Computed values

| crystal | system | theory | remark | Mo 3d5/2 core-electron binding energy (CEBE) from E_F on a scale anchored to one measured line [eV] | Mo 3d5/2 CLS relative to the substrate component [eV] | Mo 3d5/2 core-level shift excluding final-state screening, relative to the same line of the substrate [eV] | Mo 3d5/2 final-state shift vs. the substrate line [eV] |
|---|---|---|---|---|---|---|---|
| (110) surface of molybdenum with a 2×1 superstructure of oxygen in threefold hollows at half-monolayer coverage | surface Mo atom (bonded to 2 O and 10 Mo, and to Cl of the adsorbate; 1.2 Å below the adsorbate-free surface's top heavy atom; one of 2 alike) beside reacted HfCl4 (split into Cl3Hf (on Mo and O) and Cl (on Mo)), areal coverage of 0.89 per square nanometer | r2SCAN ΔSCF on r2SCAN+rVV10 geometries | its lab check passed, but had no case like this; other products may be lower | 228.31 | 0.41 | 0.46 | -0.05 |